Calculated properties

Q: What does GGA-PBEsol give for Mg2Zn3O5 [Imm2] (+1.2% biaxial strain in the (010) plane)?
A: The lattice constant a is 3.271 Å, the b-axis lattice constant is 15.91 Å, the lattice parameter c is 4.613 Å, the density is 4.492 g/cm³, the average nearest-neighbor distance ⟨d_NN⟩ is 1.978 Å and the shortest bond length from Zn to its first coordination sphere is 1.973 Å.

Q: What does LDA give for TiCu [Amm2, no. 38] (-3% axial strain along [100] at fixed cross-section)?
A: The density of states within about 0.2 eV of the Fermi energy is 0.930 states/eV per atom, the strain energy is 8.076 meV/atom and the longitudinal stress in uniaxial tension (+) or compression (−) is -6.685 GPa.